First-principles data

Within r2SCAN+D4, C$_2$O$_2$N$_2$S$_2$ in C2/c, monoclinic is found to have a ΔE$_f$ of -0.16 eV atom⁻¹.

Within r²SCAN, ZrTa2ReOs2 in P4/mmm is found to have a ρ of 17.10 g/cm^3, a decomposition energy (negative if stable) of 28 meV atom⁻¹, a cohesive energy (E$_{coh}$) of 8.05 eV atom⁻¹ and a total DOS at the Fermi energy of 0.41 per eV per atom.

Within HSE06, Be$_2$CO$_3$F$_2$ in Cmm2, orthorhombic is found to have a calculated band gap E$_g$ of 8.08 eV.

WCrMg$_2$O$_6$ in R3, rhombohedral was studied in GGA-PBE, where its maximum local magnetic moment equals 2.64 μB, its net magnetization equals 0.43 T, its Fermi-level spin polarization magnitude equals 97 % and its energy change from FM to the most stable non-FM ordering equals 6.6 meV per magnetic atom.

Within GGA-PBE, Mg3Ti2B10 in P6/mmm is found to have a ρ of 3.32 g/cm^3, a decomposition energy (negative if stable) of 20 meV atom⁻¹, a cohesive energy (E$_{coh}$) of 5.65 eV atom⁻¹ and a total DOS at the Fermi energy of 0.16 per eV per atom.

InAuTe$_2$ in I$\bar{4}$2m, tetragonal was studied in r2SCAN+rVV10, where its B$_0$ equals 23 GPa.

Within r2SCAN+U, Pd$_3$NiO$_6$ in Immm, orthorhombic is found to have a ΔE$_f$ of -0.70 eV atom⁻¹.

Fe$_3$CuY$_4$O$_{12}$ in P$\bar{1}$, triclinic was studied in r2SCAN+U, where its average volume per atom equals 11.2 Å³/atom.

Within r²SCAN, SrCoIn5 in P4/mmm is found to have a ρ of 7.22 g/cm^3, a cohesive energy (E$_{coh}$) of 2.84 eV atom⁻¹ and a total DOS at the Fermi energy of 0.38 per eV per atom.

Within r2SCAN+U, with Eu²⁺ and U = 5 eV, CaEuC$_2$O$_6$ in Pmn2$_1$, orthorhombic is found to have a r2SCAN+U band gap including 4f electrons of 2.43 eV.

CoIBr in I2$_1$2$_1$2$_1$, orthorhombic was studied in a study of an altermagnet's splitting in HSE06 (with r2SCAN+U's k-mesh correction) (remark: from a coarse k-mesh), where its average altermagnetic spin splitting (HSE06) equals 0.077 eV.

Re$_2$Hg$_3$O$_8$ in P$\bar{1}$, triclinic was studied in HSE06, where its calculated band gap E$_g$ equals 2.89 eV.

CON$_2$S$_2$ in C2/c, monoclinic was studied in r2SCAN+D4, where its ΔE$_f$ equals 0.02 eV atom⁻¹.

Ru$_2$NaO$_4$ in P$\bar{1}$, triclinic was studied in r2SCAN+rVV10, where its maximum local magnetic moment equals 0.97 μB, its net magnetization equals 0.00 T and its energy change from FM to the most stable non-FM ordering equals -3 meV per magnetic atom.

Within the RPA on the volume (on PBEsol's orbitals), BeLi$_2$GeO$_4$ in I$\bar{4}$, tetragonal is found to have an equilibrium volume V$_0$ within the random phase approximation (RPA) of 9.35 Å³/atom.

Within HSE06, BaNa$_2$O$_2$ in C2/c, monoclinic is found to have a ΔE$_f$ of -1.65 eV atom⁻¹.

Within r2SCAN with independent particles and HSE06's gap, where absorption reaches 1 per μm, PdBr$_4$ in P2/c, monoclinic (gap: HSE06, wavelength: 589, thickness: 500) (remark: by direct transitions alone, 0.29 eV above the indirect gap) is found to have an absorption onset (α = 1 μm⁻¹) of 1.30 eV.

Within r2SCAN+rVV10, tin(II) bromide (SnBr$_2$) in I4$_1$/amd, tetragonal is found to have a ρ of 4.45 g/cm^3 and a cohesive energy (E$_{coh}$) of 2.91 eV atom⁻¹. In experiments on SnBr2 (Pnma), the density is 4.92 g/cm³ and the cohesive energy is 193 kcal/mol, or 2.79 eV per atom (298 K).

Within rev-vdW-DF2, KAsSeS in Cm, monoclinic is found to have a ΔE$_f$ of -0.65 eV atom⁻¹.

Within HSE06, Rb7I5 in R3m is found to have a calculated band gap E$_g$ of 0.41 eV.

strontium yttrium tantalate (Sr$_2$YTaO$_6$) in I4/m, tetragonal was studied in r²SCAN, where its ΔE$_f$ equals -3.45 eV atom⁻¹.

KAuSe2 in P4/mbm was studied in optB86b-vdW, where its ΔE$_f$ equals -0.60 eV atom⁻¹.

CsCr2F6 in P212121 was studied in a study of an altermagnet's splitting in HSE06 (with r2SCAN+rVV10's k-mesh correction) (remark: from a coarse k-mesh), where its average altermagnetic spin splitting (HSE06) equals 0.001 eV.

Within r²SCAN, Ta2V3B4P3 in P-6m2 is found to have a ΔE$_f$ of -0.83 eV atom⁻¹.